First-principles data

RhPd7 (Fm-3m) was studied in MACE-MPA-0 (machine-learned potential), where its G_Hill equals 55.66 GPa, its E_Hill equals 149.0 GPa, its elastic constant C11 equals 191.5 GPa, its elastic constant C12 equals 134.3 GPa, its elastic constant C44 equals 86.79 GPa and its Poisson's ratio νH in the Hill approximation equals 0.338. Within MACE-MPA-0 (machine-learned potential), Fe5PtPdNi (Amm2) is found to have a G_Hill of 59.61 GPa, an E_Hill of 159.5 GPa, a Poisson's ratio νH in the Hill approximation of 0.338, a polycrystalline longitudinal sound velocity of 4.872 km s⁻¹, a transverse wave speed cT in a polycrystalline solid of 2.410 km s⁻¹ and a Debye temperature (elastic) of 343.1 K.